Computed values

zinc-blende GeSi [F-43m], substitutional magnesium on the germanium site (Mg_Ge), ordered structure, neutral charge state, 2 unpaired electrons | r2SCAN (remark: rough, as its electronic state depends on the k-points; sensitive to a small gap between the defect's levels) | radial force constant of the shortest Mg–Si pair: 6.7 eV/Å² | radial force constant kr between Mg and each of the 2nd to 4th closest neighbouring Si atoms: 3.8 eV/Å²